{"formula": "CaY2Te4", "sg": "Imma", "case": "at 300 K", "xc": "r2SCAN+rVV10", "median MFP of heat-carrying phonons [nm]": 37, "median group velocity of heat-carrying phonons [km/s]": 1.7, "median phonon scattering time for heat-carrying modes [ps]": 22}
{"formula": "Nb10Si6C", "sg": "P-31m", "xc": "DFT-r2SCAN", "plasma frequency [eV]": 3.4, "vF,rms [×10⁶ m/s]": 0.37, "ħω_ln [meV]": 23, "α²F(ω)/ω-weighted RMS phonon energy [meV]": 27, "λ⟨(ħω)²⟩ [meV²]": 350, "energy below which phonons contribute 50% of the EPC constant λ [meV]": 21}
{"formula": "tarbuttite (Zn2(PO4)(OH))", "xc": "DFT-r2SCAN", "largest phonon frequency in the Brillouin zone [cm^-1]": 3637, "phonon band center [cm^-1]": 579, "Debye temperature θD from the average phonon frequency [K]": 1110, "largest phonon band gap [cm^-1]": 2484, "ZPE [meV atom⁻¹]": 107.6, "cv at 298 K [J/g·K]": 0.599}
{"formula": "c-BN", "xc": "DFT-r2SCAN", "B root mean square displacement (1D RMSD) at 0 K [Å]": 0.044, "N root mean square displacement (1D RMSD) at 0 K [Å]": 0.040}
{"formula": "BaTiTeO6", "sg": "P-31c", "case": "at 300 K", "xc": "DFT-r2SCAN", "lattice thermal conductivity κL in the a direction [W m-1 K-1]": 5.5, "κL along b [W m-1 K-1]": 5.5, "phonon thermal conductivity parallel to c [W m-1 K-1]": 3.3}
{"formula": "Y6NiSi2S14", "sg": "P3", "xc": "r2SCAN and PBEsol+U", "elastic stiffness C11 [GPa]": 127, "elastic stiffness C12 [GPa]": 43.3, "elastic stiffness C13 [GPa]": 59.1, "elastic stiffness C33 [GPa]": 78.4, "elastic stiffness C44 [GPa]": 43.7, "elastic stiffness C14 [GPa]": 2.0}
{"formula": "gray As", "sg": "R-3m", "case": "mobile electrons", "xc": "HSE06 with spin–orbit coupling", "thermopower S with 1e+18 carriers/cm³ at 900 K [μV K⁻¹]": 14, "thermopower S with 1e+19 carriers/cm³ at 900 K [μV K⁻¹]": 14, "thermopower S with 1e+20 carriers/cm³ at 900 K [μV K⁻¹]": 10, "thermopower S with 1e+21 carriers/cm³ at 900 K [μV K⁻¹]": -61}
{"formula": "CoPdTeO6", "sg": "P-31c", "xc": "r2SCAN+U", "mean phonon frequency ⟨ω⟩ for Co atoms [cm^-1]": 177, "mean phonon frequency ⟨ω⟩ for Pd atoms [cm^-1]": 278, "mean phonon frequency ⟨ω⟩ for Te atoms [cm^-1]": 249, "mean phonon frequency ⟨ω⟩ for O atoms [cm^-1]": 481}